[r2SCAN on r2SCAN+rVV10 geometries] non-crystalline HfO2 carrying 6.7 OH per nm² of surface, surface O atom (bonded to Hf, and to Mo of the adsorbate; 0.8 Å below the adsorbate-free surface's top heavy atom) beside intact adsorbed MoF6, surface coverage 0.84 nm⁻² (remark: one small patch, and a learned potential made the glass; partly dissociated, with a bond stretched by over 18%; a bond of the surface opens; less sure, as electrons probably drifted into a level that the hole pulls down): Bader charge on core-ionised O, counting the hole's positive charge = -0.58 e
[r2SCAN on r2SCAN+rVV10 geometries] bare m-ZrO2(-111) surface, surface O atom (bonded to 2 Zr, and to C of the adsorbate; level with the adsorbate-free surface's top heavy atom) beside intact adsorbed acetylacetone (enol), surface coverage 0.75 nm⁻² (remark: at best metastable, as a reacted form is lower): ground-state Bader charge of O = -1.25 e, Bader charge on core-ionised O, counting the hole's positive charge = -0.76 e